Computed values

MoAsP [#12] | HSE06 | calculated energy gap: 0.00 eV
ordered CuGa0.5Al0.5Se2 [#82] | PBEsol (remark: doubtful) | isotropic average of the lattice thermal conductivity tensor at room temperature: 8.034 W/(m·K) | 300 K lattice thermal conductivity (LTC) transverse to the c axis: 7.934 W/(m·K) | lattice thermal conductivity parallel to c (300 K): 8.236 W/(m·K) | directionally averaged lattice thermal conductivity at room temperature without isotope scattering: 8.125 W/(m·K)
VAlO2 [R-3m] | HSE06 (remark: doubtful: the cells may be in different spin or electronic states, so their differences needn't come from the stated change) | atomic volume: 10.3 A^3/atom
CoHf5 [#123] | HISS (remark: without LO-TO splitting) | highest phonon wavenumber at q = 0 (without LO–TO splitting): 186 cm^-1
In5Si [P2/m] | r2SCAN | density of electronic states g(E) within roughly 0.4 eV on either side of the Fermi level: 0.464 states/eV per atom | Γ-point frequency of the computational cell's topmost phonon branch: 211.0 cm^-1
VCu [P21/m] | vdW-DF (remark: doubtful) | ⟨vF⟩: 2.716 10⁵ m/s
Be2PN3 [#36], P = 5 GPa | MACE-MPA-0 (machine-learned potential) | atomic volume: 7.7 A^3/atom
ScAgCd2 [Fm-3m] | PBEsol | lowest ω_opt(Γ) (< 0 if imaginary): 111.3 cm^-1
Sn3CoFeSi [#5] | PBEsol | magnetic moment per atom: 0.10 Bohr magnetons per atom
TaFeNiGa [I-4m2] | MS-PBEl | magnetic moment per atom: 0.49 Bohr magnetons per atom
Ba4O3 [#215], +1.2% biaxial strain parallel to (111) | r2SCAN | energy difference ΔE with respect to the unstrained lattice: 1.490 meV/atom | average in-plane stress (tensile positive): 0.611 GPa
Ca4GeP [P4/mmm] | r2SCAN | atomic volume: 28.4 A^3/atom
Mo2Ti3Ge3C8 [#156] | PBEsol | bulk modulus K: 186 GPa
HgIrCu2 [#123] | r2SCAN | density of electronic states g(E) within roughly 0.2 eV on either side of the Fermi level: 0.536 states/eV per atom | ⟨vF⟩: 4.650 10⁵ m/s
LaInTe2 [#160] | PBEsol | bulk modulus K: 30 GPa
ordered Sr0.75Ca0.25O [#221], uniaxially strained by -0.5% along [001] | mBEEF | calculated lowest direct band-gap energy E_dir: 4.031 eV